formula; symmetry; system; functional; remark; result
hydroxylated (101) face of α-cristobalite SiO2 with 4.9 OH nm⁻² present as single silanols; -; "band of the bend of OH bonded to Si (the lower in wavenumber of 2 such; one mode per cell) at the reacting site before the step O-Ru(C5H5)* + H2O → O-Ru(OH)* + CpH (earlier: RuCp2 binds at O-H and loses Cp as CpH), 1.6 nm² per periodic cell"; r²SCAN+rVV10; such values missed their lab check in r2SCAN+rVV10; harmonic vibrational frequency 986 cm⁻¹
reaction Mo(CH2CHCH2)Cp(CO)2* → Mo(cyclo[CCHCHCHCH])(CH2CHCH2)(CO)2* + H* on Mo(321) precovered with 10.8 NH per nm²; -; slab cell with a surface area of 1.67 nm²; RPBE//rev-vdW-DF2; "an adsorbed state may be short-lived; it may split as it lands; the barrier may be far too high, as the top wasn't joined to the reactant; no saddle, as the path falls straight to the products; the reactant is unbound in this method, so this means little"; forward barrier on the proposed reaction coordinate, measured from the adsorbed reactant 1.73 eV
gallium zinc oxide (amorphous, 1 Ga per 2 Zn); -; "Zn atom (bonded to 4 O; to 5 O without the defect; 3.87 Å from the defect) at interstitial H (charge -1; as a hydroxyl; nearest metals Zn at 2.3 Å, Zn at 2.4 Å, Zn at 2.6 Å, Zn at 2.7 Å and Ga at 3.0 Å)"; HSE06 on r²SCAN geometries; "such values missed their lab check; a learned potential made the glass; metals trap two of the electrons, and in HSE06 such forms are almost never as stable as charge +1; includes a lasting rearrangement of the glass"; ⁶⁷Zn quadrupole coupling constant (C_Q) 33.3 MHz
Al(N(CH3)2)3 adsorbed on Al-terminated RuAl(100) precovered with 6.2 CO per nm²; -; 1.61 nm² cell; rev-vdW-DF2; an adsorbed state may be short-lived; "adsorbate net charge from Bader charge analysis 0.21 e; change in surface work function after adsorption 0.11 eV; upper end of the adsorbate's harmonic vibrational spectrum 3019 cm⁻¹"
N,N-dimethyltrimethylsilylamine on a bare IrO2(110) slab; -; coverage 0.83 per nm², reacted: split into SiC4H12N (on Ir and O) and CH3 (on Ir), 1 Si-C bond opened; vdW-DF2; "the same calculation in r2SCAN+rVV10 missed its lab check; the thin slab distorts; other products may be lower"; ΔE_ads, reactive, from the gas phase (exothermic < 0) -4.59 eV
titanium monosilicide; Pnma, No. 62; interstitial Be (Be_i) diffusion, cell edges ordered b < c < a; r2SCAN; not checked against measurements; "Em along [010] 2.19 eV; migration energy for three-dimensional diffusion 2.60 eV; solution energy at the highest saddle point, relative to bulk Be 4.23 eV"
cubic STO; -; Sc atom occupying a Sr lattice site (Sc_Sr); DD-RSH-CAM; this method missed its lab check on levels; "ZPL energy for hole capture by the 0 charge state 3.88 eV; reorganisation energy λ for hole capture by a centre of charge 0 0.97 eV; average phonon energy for hole capture in charge state 0 92 meV; lower bound on the electron–phonon coupling strength (Huang–Rhys S) for hole capture at defect charge 0 10.5; classical hole capture barrier from the configuration coordinate diagram (initial charge 0) 2.20 eV; luminescence band maximum for radiative capture of a hole by the defect with charge 0 2.91 eV"
the aqueous cleavage of the Si-N bond of Si(NH2)F2-N(SiH3)2 (a cluster model of silicon nitride) by H2PO4⁻; -; 3 further explicit waters, etchant at 1 mol/L, associative path; PBE0-D3(BJ)/SMD//B3LYP-D4; "this method missed its lab check; no saddle was found, so a constrained structure stands in for it"; ΔG‡(TS1) vs. separated reactants (Si–O formation, 25 °C) 30.1 kJ mol⁻¹
silicon carbodiimide nitride; Aea2, No. 41; Er atom occupying a Si lattice site (Er_Si), μ_Er = -5.01 eV and μ_Si = -2.98 eV, referenced to the elements; r²SCAN with HSE06 band edges + a polaron self-interaction correction; "the host itself is unstable; the chemical potentials are unsure; not converged with the cell's size; the guest's 4f shell is frozen; not checked against measurements"; energy of formation for net charge 0 with the electron chemical potential at the VBM 3.58 eV
Ruddlesden–Popper (RP) compound Ca4Hf3O10; -; 0% biaxially strained (001) film, P21/c structure, axes as in the high-symmetry RP parent cell, a ≤ b; LDA; "the same calculation in PBEsol on the r2SCAN+rVV10 structure missed its lab check; the Ruddlesden-Popper cell can't hold tilts that may lower it"; "optical dielectric constant along the a axis 4.30; optical dielectric constant along the b axis 4.30; ε^∞_cc 4.23"
BiSbTe3; P2/m; Pt on Sb's site, an ordered alloy; r²SCAN+rVV10; -; "nearest-neighbour Pt–Te distance, charge state +1 2.74 Å; displacement of Pt from the lattice site in charge state +1 0.27 Å; nearest-neighbour Pt–Te distance, charge state -1 2.67 Å; displacement of Pt from the lattice site in charge state -1 0.28 Å"
gas-phase dissociative electron attachment e⁻ + Cu(acac)(thf) → Cu(thf) + acac⁻; -; acac: acetylacetonato, thf: tetrahydrofuran; PBE0-D3(BJ)//ωB97X-D3(BJ); not checked against measurements; thermochemical threshold Eth(0 K) 1.14 eV
gaseous Cu(nacnac)(C2H4); -; name: (N,N'-dimethyl-2,4-pentanediiminato)(ethylene)copper; G0W0@ωB97X-D3(BJ)//ωB97X-D3(BJ); not checked against measurements; "electron binding energy of occupied level 7, numbered downward from the highest with degenerate levels taken together 10.1 eV; electron binding energy of occupied level 8, numbered downward from the highest with degenerate levels taken together 10.6 eV; electron binding energy of occupied level 9, numbered downward from the highest with degenerate levels taken together 10.7 eV; electron binding energy of occupied level 10, numbered downward from the highest with degenerate levels taken together 11.2 eV; electron binding energy of occupied level 11, numbered downward from the highest with degenerate levels taken together 11.8 eV; electron binding energy of occupied level 12, numbered downward from the highest with degenerate levels taken together 12.4 eV"
Mg3CdTe4; P-43m; Cu on Cd's site, an ordered alloy; r²SCAN+rVV10 with HSE06 band edges; this method missed its lab check; "highest stable defect charge state 1 e; lower limit of the stable charge states -1 e"
outward N diffusion at stepped Rh(211); -; surface coverage of 9.9 N atoms per nm², 7 per supercell, most weakly adsorbed atom going from its most favorable site no deeper than 2.15 Å to its most favorable surface site, the rest left on the surface; RPBE + harmonic transition-state theory on rescaled rev-vdW-DF2 geometries and vibrations; "not checked against measurements; a whole plane shifted sideways, so it may depend on the slab's size"; "common logarithm of the first-order rate constant (s⁻¹) at 200 °C 5.7; common logarithm of the first-order rate constant (s⁻¹) at 300 °C 7.0; common logarithm of the first-order rate constant (s⁻¹) at 400 °C 7.9"
amorphous In-Zn oxide (In:Zn = 1:2); -; "Zn atom (neighbours O at 1.92, 1.94, 1.98 and 2.00 Å; nearest metal Zn at 2.88 Å; 2.71 Å from the defect) at interstitial H (charge +1; as a hydroxyl; nearest metals Zn at 2.3 Å, Zn at 2.5 Å, Zn at 2.5 Å, In at 2.6 Å and Zn at 2.7 Å)"; r2SCAN; "such values missed their lab check; a learned potential made the glass"; "⁶⁷Zn quadrupole coupling constant (C_Q) 21.2 MHz; asymmetry parameter η of the electric field gradient tensor 0.76"
elementary step *SiBrCl2 → *SiBrCl + *Cl over Sc/Si-terminated ScSi(010) (lattice parameters ordered c < a < b); -; -; RPBE//rev-vdW-DF2; the barrier may be too low, as DFT didn't follow the whole path; barrier height from the adsorbed reactant to the transition state 0.09 eV
bare TiN(100); -; one impact of a neutral 5 eV Cl atom, incident along the normal, on a line that passes 1.08 Å from N at the top and 1.12 Å from Ti 0.2 Å below the top, slab at 0 K, at the moment of the greatest force on the projectile; r2SCAN; "not checked against measurements; one trajectory, not a mean"; potential energy V (zero for the slab at rest with the projectile far away) 2.62 eV
fluorinated monoclinic ZrO2(-111) surface with 18.0 F atoms per nm²; -; recoil ejection of ZrF from the surface, outward-normal kick to the whole ZrF group, 3 Zr-O and 4 Zr-F bonds to the surface, Zr 1.80 Å below the highest atom, 1.33 nm² cell, 0 K; r²SCAN+rVV10 on r²SCAN geometries; not checked against measurements; rigid separation energy of neutral ZrF from the surface (no atoms relaxed) 20.28 eV
SiGe:Zn (F-43m, N_Zn = 7.3×10²⁰ cm⁻³, 3.12% of Ge sites); -; ordered alloy, periodically repeated neutral dopants, lattice constants fixed at the undoped r2SCAN values, no SOC; LAK on r²SCAN geometries; not checked against measurements; "change in energy with doping of the lowest level arising from valence band edge splitting -0.636 eV; spectral weight in the lowest-energy level arising from valence band edge splitting 15 %; energy shift upon doping of the second-lowest component of the split valence band maximum 0.269 eV; SW of the 2nd-lowest VBM sublevel 83 %"
a-InGaZnO (In:Ga:Zn = 5:1:3); -; "In atom (bonded to 5 O; to 6 O without the defect; 3.08 Å from the defect) at interstitial H (charge +1; as a hydroxyl; nearest metals Zn at 2.3 Å, Zn at 2.4 Å, Zn at 2.6 Å, In at 2.8 Å and Zn at 3.0 Å)"; r2SCAN; "not checked against measurements; a learned potential made the glass; without the cell's charged background, about 0.2 eV higher per unit of positive charge; with the core hole its sign may differ"; "In 1s binding energy shift without final-state effects, relative to the In average in the defect-free film -0.24 eV; In 1s binding energy shift in the initial-state approximation, relative to the same atom without the defect 0.17 eV"
2H-WSe2; P63/mmc; O on Se's site next to a vacancy of W, 2H polytype, at the measured lattice, charge -1, Cs symmetry, local vibrational mode: the highest of 4; HSE06; the ground state's spin is unsure; harmonic frequency 618 cm⁻¹
dangling bond on a Ga atom back-bonded to two As and one O, near the interface between Al2O3 and GaAs(001) terminated by Ga; -; 0.8 Å into the GaAs from interface 1, the upper cation-terminated (001) face of GaAs against Al2O3, total charge 0, reaction: among the atoms of Ga-H + HF, a step that breaks Ga-H, Al-O, Al-O, O-Al and F-H and forms Ga-O, O-Al, O-Al, Al-F, Al-F, Al-O, Al-O and H-H; r²SCAN + transition-state theory with a kT/h prefactor; "one path at one site in one model; a more direct path may be much lower; the products have a lower arrangement; not checked against measurements"; "zero-point-corrected log10 of the reverse reaction rate in s⁻¹ at 125 °C -5.5; zero-point-corrected log10 of the reverse reaction rate in s⁻¹ at 400 °C 2.3"
hydroxylated monoclinic HfO2(-111) with 2.3×10¹⁴ cm⁻² terminal and 2.3×10¹⁴ cm⁻² bridging OH groups; -; "reaction O-H* + O-Ga(OH)2* → (O)2Ga(OH)* + H2O (condensation; following O-H* + GaMe3 → O-GaMe2* + CH4 and then O-GaMe2* + H2O → O-GaMe(OH)* + CH4 and then O-GaMe(OH)* + H2O → O-Ga(OH)2* + CH4; the grafted Ga is bonded to one O and one OH of the surface), in-plane supercell area 1.31 nm²"; r²SCAN+rVV10; not checked against measurements; "reaction energy to the separated products 2.13 eV; ΔE_rxn (adsorbed products, before desorption) 0.99 eV; E_des (product) 1.14 eV"